DFT results

- α-quartz SiO2 [P3_221], N incorporated on the O sublattice (NO), M_tot = 2 μ_B at q = +1, M_tot = 1 μ_B at q = 0: r2SCAN ΔQ (+1/0) 2.17 amu^½ Å, largest shift in atomic position between the relaxed +1 and 0 charge states 0.30 Å
- monoclinic HfO2, Se incorporated on the O sublattice (SeO), O site surrounded by 4 Hf atoms averaging 2.20 Å away, m_tot(q = +5) = 1 μB, m_tot(q = +4) = 0 μB: r2SCAN (remark: it has rearranged away from the named sites; one charge is never the lowest (negative U); an unsure charge correction; one charge would lose its carrier to a band) ΔQ (+5/+4) 2.26 amu^½ Å, largest shift in atomic position between the relaxed +5 and +4 charge states 0.10 Å
- wurtzite GaN [P6_3mc], Au incorporated on the Ga sublattice (AuGa), M_tot = 1 μ_B at q = -1, M_tot = 0 μ_B at q = -2: HISS ΔQ (-1/-2) 2.54 amu^½ Å, largest shift in atomic position between the relaxed -1 and -2 charge states 0.20 Å
- beta-Si3N4 [P63/m], Mg on Si's site next to a vacancy of N, on the N site with 3 Si neighbours at a mean 1.73 Å, net spin 1 μB at charge 0 and 0 μB at charge -1: r2SCAN (remark: one charge is never the lowest (negative U)) ΔQ (0/-1) 2.76 amu^½ Å, largest shift in atomic position between the relaxed 0 and -1 charge states 0.34 Å
- 4H-SiC, S incorporated on the Si sublattice (SSi), at the k site of Si, total magnetic moment 0 μ_B for q = +2 and 1 μ_B for q = +1: HSE06 (remark: the same atoms are lower as another defect) ΔQ (+2/+1) 1.99 amu^½ Å, largest shift in atomic position between the relaxed +2 and +1 charge states 0.38 Å
- α-Al2O3 [R-3c], interstitial Co, net spin 0 μB at charge -1 and 1 μB at charge -2: HSE06 ΔQ (-1/-2) 7.61 amu^½ Å, largest shift in atomic position between the relaxed -1 and -2 charge states 0.84 Å
- beta-Ga2O3, oxygen divacancy (VO–VO), O sites with 3 Ga ligands, mean bond length 1.87 Å, and 3 Ga ligands, mean bond length 1.87 Å, net spin moment 1 μB when the charge is +1 and 0 μB when it is 0, metastable geometry at charge +1: HSE06 (remark: one charge is never the lowest (negative U)) ΔQ (+1/0) 3.36 amu^½ Å, largest shift in atomic position between the relaxed +1 and 0 charge states 0.24 Å
- InGaZnO4 [P2/m], Si on Ga's site next to a vacancy of O, with its cations ordered, on the O site with 1 Ga + 3 In neighbours at a mean 2.15 Å, net spin 1 μB at charge +2 and 0 μB at charge +1, in a metastable form at charge +1: r2SCAN (remark: one charge is never the lowest (negative U); the pair isn't bound at some charges) ΔQ (+2/+1) 3.54 amu^½ Å, largest shift in atomic position between the relaxed +2 and +1 charge states 0.19 Å
- diamond cubic Si [Fd-3m], Te on Si's site, net spin 1 μB at charge +1 and 0 μB at charge 0: DD-r2SCAN ΔQ (+1/0) 0.31 amu^½ Å, largest shift in atomic position between the relaxed +1 and 0 charge states 0.02 Å
- wurtzite ZnO, pair made of an O-site vacancy and H at an interstitial site (V_O–H_i), total magnetic moment 0 μB for q = +3 and 1 μB for q = +2, metastable configuration at q = +3: r2SCAN (remark: one charge is never the lowest (negative U); the pair isn't bound at some charges) ΔQ (+3/+2) 7.73 amu^½ Å, largest shift in atomic position between the relaxed +3 and +2 charge states 0.72 Å
- hafnium zirconium oxide (HfZrO4) [Pc], Mg incorporated on the Hf sublattice (MgHf), M_tot = 0 μ_B at q = 0, M_tot = 1 μ_B at q = -1: HSE06 (remark: the same atoms are lower as another defect; one charge is never the lowest (negative U)) ΔQ (0/-1) 5.66 amu^½ Å, largest shift in atomic position between the relaxed 0 and -1 charge states 0.97 Å
- CuAu-I ordered InGaAs2, Pt incorporated on the Ga sublattice (PtGa), M_tot = 1 μ_B at q = 0, M_tot = 0 μ_B at q = -1: r2SCAN (remark: one charge would lose its carrier to a band) ΔQ (0/-1) 3.64 amu^½ Å, largest shift in atomic position between the relaxed 0 and -1 charge states 0.17 Å